Crystal & Space group & Functional & ΔH_f [eV per atom] \\
\hline
Ag15Cd8GaGe8S32 & P1 & r2SCANh & -0.5 \\
La4Y8Ni8Cu4Si20SeS3 & Fmm2 & r2SCAN & -1.0 \\
CuBe2GaTe4 & Pmn2_1 & r2SCAN+rVV10 & -0.4 \\
AgS2 & P2_1/c & r2SCAN+rVV10 & 0.0 \\
Ag & Fm-3m & r2SCAN & 0.0 \\
Sc3GaO6 & Ia-3 & HSE06 & -3.2 \\
TaMnGe & P-62m & r2SCAN & -0.3 \\
Th3P4-type Th3As4 & - & LDA & -1.4 \\